Q: What does r²SCAN+U+rVV10 give for monoclinic MnAgK2Br6 (P21/c, #14)?
A: The K 3p orbital occupancy per atom is 6.0, the occupied K 3p band center relative to the Fermi level is -12.54 eV, the Ag 4d orbital occupancy per atom is 9.7, the occupied Ag 4d band center relative to the Fermi level is -3.14 eV, the Mn 3d orbital occupancy per atom is 5.2 and the occupied Mn 3d band center relative to the Fermi level is -3.87 eV.

Q: What does r²SCAN+rVV10 give for tetragonal Ag2SiTe4 (I-42m, #121)?
A: The DOS at the Fermi level (SOC included) is 0.59 per eV per atom.

Task: estimate the r2SCAN meta-GGA result for trigonal AlCo3Fe5Nb3 (P3m1, #156).
Answer: magnetization 1.03 T and electron spin polarisation at ε_F 9 %

Task: estimate the r2SCAN meta-GGA result for monoclinic WVP4 (Cm, #8).
Answer: shear modulus 126 GPa, elastic modulus (E) 304 GPa, Poisson's ratio (μ) 0.20, mass density 6.97 g/cm^3, modulus of hydrostatic compression 169 GPa and universal anisotropy index A^U 0.21